Simulation summary

gaseous Li(OH) (name: hydroxolithium) was studied in binary-encounter-Bethe (BEB) theory on Hartree-Fock orbitals with an ωB97M-V threshold (remark: not checked against measurements), where its maximum total EI cross section equals 4.37 Å² and its electron energy at the ionization cross section maximum equals 72 eV.
Within HSE06, oxygen interstitial (O_i) in low-density amorphous InGaZnO4, density 5.53 g/cc (local structure when q = 0: peroxide unit, one O bound to Ga/Zn at 1.91/2.02 Å, the other to Zn/In at 1.90/2.20 Å) (remark: a learned potential made the glass; not checked against measurements, and a related check on crystals missed; one site in one model) is found to have a (0/2−) transition level above the valence band of 1.38 eV.
Within harmonic transition-state theory on RPBE//rev-vdW-DF2, the dissociation step Co(CO)3(NO)(a) → Co(CO)3(a) + NO(a) on the Si-terminated CoSi2(111) slab with extra Si preadsorbed at an areal density of 16.1 nm⁻² (in-plane cell area 1.12 nm²) is found to have a lg(k_rev/s⁻¹) at 300 °C, site-normalised, unit coverages of 10.4 and a log10 of the probability of reaction per surface impingement from the gas at 300 °C of -18.2.
Within ωB97M-V//ωB97X-D3(BJ), the dissociative (e,2e) reaction of gas-phase HOBr leading to neutral BrO and the H⁺ ion (remark: not checked against measurements) is found to have a thermodynamic energy threshold E_thr at 0 K of 17.56 eV.
Within LDA, Mg-doped rutile TiO2 (1 Mg on Ti sites and 1 on interstitial sites per 8 f.u.) (lowest in energy of the configurations sampled, zero-stress P1 structure, undistorted rutile axes a ≤ b, monodomain at 0 K with strain held fixed) (remark: the same calculation in r2SCAN+rVV10 missed its lab check; undoped rutile TiO2 comes out much too soft) is found to have a large-signal permittivity along c over ±1 MV/cm of 51.8, a polarization change ΔP from 0 to 1 MV/cm along the stiffer of the ±c directions of 4.44 μC/cm2, an energy storage density at 1 MV/cm in the stiffer direction along the c axis of 2.20 J/cm³, a change in c-axis polarization on applying 1 MV/cm along c with the softer polarity of 4.55 μC/cm2 and an ESD at 1 MV/cm (along c, softer polarity) of 2.27 J/cm³.
Within CCSD(T)//ωB97X-D3(BJ), the HCO⁻ + H dissociation channel of electron attachment to an isolated HCHO molecule (remark: not checked against measurements) is found to have a thermodynamic energy threshold E_thr at 0 K of 3.42 eV.
cobalt on Si sites in the B20 CoSi(001) / N-terminated TiN(111) coincidence interface (6:15 surface-cell coincidence at 0° rotation, TiN strained by 1.5% and -2.4%, one antisite atom per 1.15 nm²) was studied in r2SCAN (remark: this method missed its lab check; an idealized interface, with no sites tried inside the TiN; the host has moments that may be an artifact; the interface was relaxed in a higher electronic state), where its per-antisite change in the ideal work of separation (Rice–Wang), CoSi fracture surface, negative if embrittling equals 0.91 eV and its change in W_sep per unit area, antisite on the CoSi side after fracture equals 0.13 J/m^2.
An O atom (bonded to 2 In and 2 Zn at 1.98 to 2.29 Å) in amorphous In-Zn oxide (In:Zn = 1:3) (defect-free, quenched sample 4) was studied in r2SCAN with semicore states (remark: such values missed their lab check; a learned potential made the glass), where its electric quadrupole coupling constant C_Q of the O-17 nucleus equals 2.99 MHz.